Computed values

Within rVV10, Ge$_2$Ga$_2$O$_5$ (#164) is found to have an orientationally averaged effective hole mass (harmonic average) of 0.966 m₀. SrCaTi$_2$O$_6$ (#107) was studied in PBEsol (remark: doubtful), where its orientationally averaged effective hole mass (harmonic average) equals 1.234 m₀. When unstrained SiC (3C, F-43m) is measured, the hole mass is 0.45 m_e. Within GLLB-SC, zincblende silicon carbide (+3% biaxial strain in the (111) plane, other dimensions held) is found to have an orientationally averaged effective hole mass (harmonic average) of 0.647 m₀. Within LDA, MgB$_2$SnO$_6$ (#148) (remark: doubtful) is found to have an orientationally averaged effective hole mass (harmonic average) of 2.339 m₀. Within WC, PbZn2S2Se (P3m1) (on the lattice of HgZn2S2Se) is found to have an orientationally averaged effective hole mass (harmonic average) of 0.865 m₀. Within PBEsol+D3(BJ), ordered CsCl$_{0.5}$Br$_{0.5}$ (#123) (+1.5% biaxial strain in the (001) plane) is found to have an orientationally averaged effective hole mass (harmonic average) of 0.926 m₀, a strain energy of 1.779 meV per atom and a mean in-plane stress σ$_∥$ (positive = tensile) of 0.615 GPa. Within PBEsol, pyrargyrite (silver thioantimonite) (#161) (at 2 GPa) is found to have an orientationally averaged effective hole mass (harmonic average) of 0.432 m₀. Within PBE+D3(BJ), Rb$_2$SeCl$_3$I$_3$ (#160) (at 6 GPa) is found to have an orientationally averaged effective hole mass (harmonic average) of 0.766 m₀.